CaCu2As2 in P4/nmm | LDA | DOS near EF (about ±0.2 eV): 0.264 states/eV per atom
tetragonal UCoP2 in #129, +2% strain applied along the [001] axis | MGGAC | DOS near EF (about ±0.2 eV): 0.664 states/eV per atom | electron spin polarization in an energy window around EF: 69.22 % | max. atomic spin moment ms: 1.972 μ_B
trigonal Cr4Zn2CP in #164 | BLYP | DOS near EF (about ±0.2 eV): 0.987 states/eV per atom | electron spin polarization in an energy window around EF: 0.77 %
hexagonal Pd2BiTe in #187 | LDA | DOS near EF (about ±0.2 eV): 0.521 states/eV per atom | average Fermi velocity: 5.879 10⁵ m/s